DFT results

With GGA-PBEsol, we obtain for Ag2POF5 (space group Imm2) a heat of formation of -1.7 eV per atom. Calculations on CuCoSb3 (space group P63mc) with r²SCAN yield a computed band gap Eg of 0.0 eV. With r²SCAN, we obtain for Mg4Sn3 (space group Immm) (at 0.5 GPa) a N(E) within ~0.2 eV of EF of 0.369 states/eV per atom. Calculations on ordered LaZnAl0.75In0.25 (space group Pm) (under uniaxial strain of -1.5% in the [100] direction) with r²SCAN yield a unit-cell parameter a of 7.635 Å, a cell length b of 4.706 Å, a lattice parameter c of 7.857 Å, a crystal density of 5.959 g/cm^3, a mean NN distance of 2.847 Å and a shortest In nearest-neighbour distance of 2.741 Å. With PET-OMAD-S (machine-learned potential), we obtain for ZnPt (space group Pmmn) a heat of formation of -0.4 eV per atom. Calculations on BiSnAu (space group Fddd) with PET-OMat-S (machine-learned potential) yield a heat of formation of 0.0 eV per atom. With r²SCAN, we obtain for MoCo5 (space group Cmmm) (on the lattice of FeCo5) a mean NN distance of 2.440 Å and an average nearest-neighbor distance at the 12-coordinate Mo site of 2.523 Å. With LDA, we obtain for AgAlS2 (space group Ama2) a heat of formation of -0.7 eV per atom. Calculations on Sr2HfNiO6 (space group P4/mmm) (P4/mmm order with 33% unlike pairs) with r²SCAN yield a N(E) within ~0.4 eV of EF of 0.521 states/eV per atom, a maximum site-projected spin moment of 0.696 Bohr magnetons and a spin polarization ratio near the Fermi energy of 18.51 %. Calculations on GaBiO3 (space group P4mm) with rev-vdW-DF2 yield a heat of formation of -1.7 eV per atom. Calculations on SO2 (space group Aea2) with r²SCAN yield a directionally averaged hole effective mass (harmonic mean) of 2.146 m_e. With optB88-vdW, we obtain for TiFe2NiO6 (space group R3) a N(E) within ~0.2 eV of EF of 0.514 states/eV per atom, a spin polarization ratio near the Fermi energy of -95.68 % and a maximum site-projected spin moment of 3.655 Bohr magnetons.